First-principles data

Experimentally, AgNCS (C2/c) has a density of 3.746 g/cm³.
Q: What does rVV10 give for AgNCS (No. 11)?
A: The density is 3.615 g/cm³, the mean distance to the nearest neighbour is 1.615 Å, the lattice constant a is 4.175 Å, the lattice constant b is 6.466 Å, the lattice constant c is 5.981 Å and the β of the conventional cell is 109.2 °.

Q: What does r2SCAN+rVV10 give for In2AlGaB2P6 (No. 1)?
A: The energy of formation is -0.30 eV/atom.

Task: estimate the MS-B86bl result for dhcp copper (remark: doubtful).
Answer: mean Fermi velocity 9.762 10⁵ m/s

Task: estimate the DFT-PBEsol result for La2AuSi3 (No. 187) (remark: without LO-TO splitting).
Answer: top optical phonon 334 cm-1

Q: What does DFT-HSE06 give for MgScCuZn (F-43m)?
A: The density of states within about 0.2 eV of the Fermi level is 0.429 states/eV per atom and the mean Fermi velocity is 6.372 10⁵ m/s.

Task: estimate the DFT-HSE06 result for Y3Sc3RhSi2 (No. 189) (remark: doubtful: it includes the strain energy of another functional's geometry).
Answer: energy of formation -0.76 eV/atom

Task: estimate the DFT-PBEsol result for AuAgIn3Sn (Pmm2) (remark: doubtful).
Answer: energy of mixing from AuAgIn4 and AuAgSn4 in the P4/mmm structure -4.547 meV/atom

Q: What does LDA (VWN) give for PdTe2 (P-3m1)?
A: The density of states within about 0.2 eV of the Fermi level is 0.489 states/eV per atom and the mean Fermi velocity is 6.326 10⁵ m/s.